Computed values

Formula & Symmetry & Case & measured & Functional & Remark & Formation energy [eV per atom] \\
\hline
beta-bismuth(I) iodide & - & initial space group C2/m, form 1 & formation enthalpy -13.33 kcal/mol, or -0.289 eV/atom (298 K) & MACE-MPA-0 (machine-learned potential) & doubtful: it includes the strain energy of another functional's geometry & -0.41 \\
EuGaPd$_{2}$ & Pnma & - & - & PBE+U & - & -0.71 \\
AlTiBi2O6 & Fm-3m, cubic & - & - & SevenNet-l3i5 (machine-learned potential) & - & -1.99 \\
Mo$_{2}$SSe$_{3}$ & P3m1 & - & - & r2SCAN+rVV10 & doubtful: it includes the strain energy of another functional's geometry & -0.81 \\
zinc-blende magnesium selenide & F-43m & - & MgSe (phase not stated): formation enthalpy -272.9 kJ/mol & LDA & - & -1.24 \\
lutetium orthotantalate & Pc & - & - & PBE & doubtful: it includes the strain energy of another functional's geometry & -3.19 \\
TiNiGeSi & Pm & - & - & optB88-vdW & doubtful: it includes the strain energy of another functional's geometry & -0.33 \\
BaC$_{2}$CdCl$_{2}$N$_{2}$S$_{2}$ & Pm & - & - & SevenNet-l3i5 (machine-learned potential) & - & -0.67 \\
S$_{4}$VZr & P-6m2 & - & - & PBE+D3(BJ) & - & -1.16 \\
HgMoTa$_{2}$ & Fm-3m & - & - & PBEsol & - & 0.27 \\
cotunnite-type magnesium dihydride & - & - & MgH2 (rutile, P42/mnm): formation enthalpy -17.2 kcal/mol (298 K) & LDA & doubtful: it includes the strain energy of another functional's geometry & -0.26 \\
TiCoIrAl & Pmmm & - & - & LAK & doubtful: it includes the strain energy of another functional's geometry & -0.70 \\